Computed values

* NiCoRu [#107], (100) surface plane, slab thickness = 10.2 Å: r2SCAN meta-GGA mean nearest-neighbour distance 2.442 angstrom, height difference between the highest and lowest nuclei in the film 8.854 angstrom, minimum atomic pair distance r$_{min}$ 2.328 angstrom
* Zn$_{3}$Cd$_{2}$Mg$_{3}$S$_{8}$ [#6], Mg-site Ga ($\mathrm{Ga_{Mg}}$) (site 3 of 3), 1/6 substitution: r2SCAN meta-GGA (remark: doubtful: the moment doesn't fit the electron count, so bands are partly filled on this k-mesh) theoretical largest energy gap near the Fermi level 1.706 eV, theoretical HOMO-LUMO gap 0.000 eV
* Ga$_{5}$In$_{3}$P$_{2}$Sb$_{6}$ [#25], P-site Se ($\mathrm{Se_{P}}$) (next to 2 Ga and 2 In), 1/4 substitution: r2SCAN meta-GGA ΔE$_{sub}$ -0.13 eV
* MnFeHfSi2 [I-4m2], neutral Fe vacancy, 25-atom cell: r2SCAN meta-GGA average outward relaxation of the first-neighbor shell around the defect -0.115 angstrom, maximum change in position of a host atom 0.119 angstrom
* NbMoCr2C2 [P4mm]: r2SCAN+rVV10 atomic volume 11.2 Å^3/atom
* CdCaI$_{4}$ [#12]: HSEsol theoretical E$_{g}$ (direct) 3.281 eV
* WTaAs$_{2}$ [#38]: DFT (PBEsol) formation energy -0.20 eV atom⁻¹
* W4C3 [R-3m], neutral C interstitial, 28-atom cell, C-rich: DFT (PBEsol) E$_{form}$ 0.23 eV
* Zr4NiCu [I422]: r2SCAN+SOC electronic density of states near the Fermi level (within about 0.4 eV) 1.100 states/eV per atom
* FeZr$_{6}$Si$_{2}$ [#157]: optPBE-vdW electronic density of states near the Fermi level (within about 0.4 eV) 1.054 states/eV per atom
* Al$_{4}$AsSb$_{3}$ [#121], neutral vacancy on the Al sublattice ($\mathrm{V_{Al}}$) (site 2 of 2), 32-atom cell, μ$_{i}$ = μ$_{i}$(pure element): HSE06 hybrid DFT (remark: doubtful: it includes the strain energy of another functional's geometry) E$_{form}$ 3.57 eV
* CdHg3Zn2Te6 [Pm], neutral Hg interstitial, 24-atom cell: r2SCAN meta-GGA maximum change in position of a host atom 0.610 angstrom
* PdMo$_{2}$Hf$_{3}$ [#65], (010) surface plane, slab thickness = 13.7 Å: DFT-LDA work function 4.30 eV
* SrGe2P2 [R-3m]: r2SCAN+rVV10 a-axis length 3.878 angstrom, cell parameter along the c axis 25.15 angstrom
* Ag$_{4}$Au$_{7}$Pd [#2], neutral vacancy on the Au sublattice ($\mathrm{V_{Au}}$) (site 2 of 4), calculated in a cell of 24 atoms: r2SCAN meta-GGA electronic density of states near the Fermi level (within about 0.4 eV) 0.275 states/eV per atom
* TaAs2 [I4/mmm]: PET-OMat-S (machine-learned potential) lowest zone-center optical phonon frequency (negative if imaginary) 149.5 cm⁻¹
* Pd$_{2}$Ca$_{6}$Ge [#157], Pd-site Pt ($\mathrm{Pt_{Pd}}$), 1/6 substitution: BEEF-vdW (remark: doubtful: it includes the strain energy of another functional's geometry) ΔE$_{sub}$ -0.63 eV
* ZnFe$_{4}$W [#216], Fe-site Co ($\mathrm{Co_{Fe}}$), 1/16 substitution: DFT (PBEsol) electronic density of states near the Fermi level (within about 0.4 eV) 1.012 states/eV per atom, spin polarisation of the electronic states near the Fermi level -14.70 %, total magnetic moment per cell 19.75 μB, largest atomic spin magnetic moment 1.500 μB
* Co$_{2}$P$_{2}$O$_{7}$ [#12]: HSE12s magnetic moment per atom 0.55 μB per atom
* NiIr [#166], (10$\bar{1}$0) surface plane, slab thickness = 6.1 Å: HSE06 hybrid DFT (remark: doubtful: it includes the strain energy of another functional's geometry) surface energy 2.74 J/m²
* Cu$_{7}$Pt$_{3}$ [#12]: DFT (PBEsol) elastic Debye temperature θ$_{D}$ 313.5 K
* Zn$_{3}$Cd$_{3}$STe$_{5}$ [#1], neutral vacancy on the Te sublattice ($\mathrm{V_{Te}}$) (site 5 of 5), calculated in a cell of 24 atoms: HSE06 hybrid DFT theoretical largest energy gap near the Fermi level 1.608 eV, theoretical HOMO-LUMO gap 1.608 eV
* Rh$_{2}$CeB$_{2}$C [#139], (100) surface plane, slab thickness = 3.8 Å: DFT (PBEsol) (remark: doubtful: the average over energy may be far from the value at the Fermi level itself, and can even change the other way) electronic density of states near the Fermi level (within about 0.2 eV) 1.801 states/eV per atom
* CdZn3Se2Te2 [R3m], (11-20) surface, 6.3 Å film: HISS theoretical band gap E$_{g}$ 2.88 eV
* GaBa$_{3}$O$_{5}$ [#140]: optB88-vdW electronic density of states near the Fermi level (within about 0.4 eV) 1.081 states/eV per atom
* HfCo6Ga5 [Cmmm], (010) surface, 12.2 Å film: DFT (PBEsol) (remark: doubtful) magnetic moment per atom 0.00 μB per atom
* Sr2CN2F2 [P-3m1], Cl substituting for F, 1 in 8: HSE06 hybrid DFT theoretical largest energy gap near the Fermi level 4.871 eV, theoretical HOMO-LUMO gap 4.871 eV
* Ba2PdPH [P21/m], (010) surface, 4.4 Å film: EV93 electron affinity 1.32 eV
* Al$_{3}$GaP$_{2}$As$_{2}$ [#156]: DSH theoretical largest energy gap near the Fermi level 2.305 eV, theoretical HOMO-LUMO gap 2.305 eV
* Ti$_{2}$La$_{2}$O$_{7}$, (110)-cut slab, approximately 12 Å thick, indexed in the ordered unit cell, with Se on the outermost O sites: r2SCAN meta-GGA electron affinity 3.36 eV
* Ga$_{4}$Pt$_{3}$Y [#123]: SOGGA electronic density of states near the Fermi level (within about 0.4 eV) 0.461 states/eV per atom
* GaAg$_{2}$SrS$_{4}$, (100)-cut slab, approximately 10 Å thick, indexed in the ordered unit cell, with Se on the outermost S sites: HSE06 hybrid DFT theoretical band gap E$_{g}$ 0.00 eV